formula  space group  method  remark  formation energy per atom [eV per atom]
orthorhombic lanthanum tantalate  -  r2SCAN meta-GGA  -  -3.5
cubic TiRuAgAl intermetallic  F4̄3m, cubic  GGA-PBEsol  doubtful: it includes the strain energy of another functional's geometry  -0.3
CuPt-ordered InSb₀.₅As₀.₅  -  GGA-PBE  -  -0.2
tetragonal CoCuAl₂ intermetallic  P4/mmm, tetragonal  PET-OMat-S (machine-learned potential)  -  -0.4
rhombohedral PtCu intermetallic  R3̄m, rhombohedral  SevenNet-0 (machine-learned potential)  -  -0.1
hexagonal CaCu₅ intermetallic  P6/mmm, hexagonal  revPBE  -  -0.1
InGaO3  R32  r2SCAN+D3(BJ)  -  -1.9
MoRuAl4  Cmmm  vdW-DF-cx  doubtful: it includes the strain energy of another functional's geometry  -0.3